Simulation summary

With MACE-MPA-0 (machine-learned potential), we obtain for Mg₃Ge₂ (space group P4₃2₁2) (remark: doubtful: it relaxed to a cell whose proportions differ from the given one's by over 8%; without LO-TO splitting) a highest zone-center phonon of 260 cm-1.
With DFT (PBEsol), we obtain for Sr₄Mg₃Zn₂ (space group C2/m) (remark: without LO-TO splitting) a highest zone-center phonon of 219 cm-1.
With DFT (PBEsol), we obtain for Ta5Ru (space group Cmmm) (remark: without LO-TO splitting) a highest zone-center phonon of 201 cm-1.
Calculations on MoRhCo₂ (space group P3m1) with DFT (PBEsol) (remark: without LO-TO splitting) yield a highest zone-center phonon of 264 cm-1.
Calculations on ScFeGe (space group I4/mmm) with DFT (PBEsol) (remark: without LO-TO splitting) yield a highest zone-center phonon of 318 cm-1.
With DFT (PBEsol), we obtain for HfZrAuAg (space group P4mm) (remark: without LO-TO splitting) a highest zone-center phonon of 196 cm-1.
Calculations on Zn2InSb2 (space group P-3m1) with DFT (PBEsol) (remark: without LO-TO splitting) yield a highest zone-center phonon of 152 cm-1.
Calculations on Au₃In₃Sb (space group R3̄) with DFT (PBEsol) (remark: without LO-TO splitting) yield a highest zone-center phonon of 147 cm-1.
Calculations on PbGeTeO₆ (space group P312) with DFT (PBEsol) (remark: without LO-TO splitting) yield a highest zone-center phonon of 673 cm-1.
With DFT (PBEsol), we obtain for La₄YSe₅ (space group I4/m) (remark: without LO-TO splitting) a highest zone-center phonon of 194 cm-1.
Calculations on Ga₂Al₃AsSb₄ (space group Cm) with DFT (PBEsol) (remark: without LO-TO splitting) yield a highest zone-center phonon of 339 cm-1.
Calculations on TiNi5 (space group Cmmm) with EAM (force field) (remark: without LO-TO splitting) yield a highest zone-center phonon of 342 cm-1.
With SevenNet-l3i5 (machine-learned potential), we obtain for KHfO3 (space group C2/c) (remark: without LO-TO splitting) a highest zone-center phonon of 897 cm-1.
With optPBE-vdW, we obtain for Ir₄Al (space group I4/m) (remark: without LO-TO splitting) a highest zone-center phonon of 265 cm-1.
With DFT (PBEsol), we obtain for RuPt₂Ni₂Al₅ (space group P4mm) (remark: without LO-TO splitting) a highest zone-center phonon of 397 cm-1.
Calculations on Ba₅Ag (space group P4/mmm) with MACE-MPA-0 (machine-learned potential) (remark: without LO-TO splitting) yield a highest zone-center phonon of 73 cm-1.
With MACE-MPA-0 (machine-learned potential), we obtain for Co2Ni3Cu (space group P-3m1) (remark: without LO-TO splitting) a highest zone-center phonon of 264 cm-1.
With DFT (PBEsol), we obtain for YMnSiN (space group P4/nmm) (remark: without LO-TO splitting) a highest zone-center phonon of 811 cm-1.
With DFT (PBEsol), we obtain for TiCoAs (space group Pnma) (remark: without LO-TO splitting) a highest zone-center phonon of 332 cm-1.
With PET-MAD-S 1.6 (machine-learned potential), we obtain for Mg₂Zr₂Ti (space group I4/mmm) (remark: without LO-TO splitting) a highest zone-center phonon of 238 cm-1.
With DFT (PBEsol), we obtain for Cs₂KIrH₆ (space group Fm3̄m) (remark: without LO-TO splitting) a highest zone-center phonon of 1994 cm-1.
With DFT (PBEsol), we obtain for Nb₈Ru (space group I4/mmm) (remark: without LO-TO splitting) a highest zone-center phonon of 228 cm-1.
With PET-MAD-S 1.6 (machine-learned potential), we obtain for Ta₄SiSe₈ (space group F4̄3m) (remark: without LO-TO splitting) a highest zone-center phonon of 335 cm-1.
Calculations on CrAlF₆ (space group R3̄) with DFT (PBEsol) (remark: without LO-TO splitting) yield a highest zone-center phonon of 663 cm-1.